Simulation summary

- Ru growth on Ru(10-11) by thermal ALD, half-cycle A: Ru(Me-amd)2(CO)2, half-cycle B: HCOOH, doses: 10 Pa for 2 s then 100 Pa for 10 s, with 5 s purges, Me-amd: N,N'-dimethylacetamidinate: a mean-field microkinetic model on optB88-vdW//rev-vdW-DF2 (worse than guessing on published processes) (remark: this model missed its lab check; the precursor already loosens a ligand as it lands; the model has no sink for the precursor's carbon, so any that stays limits growth) lowest temperature of the ALD window (scanned from 50 to 400 °C) 300 °C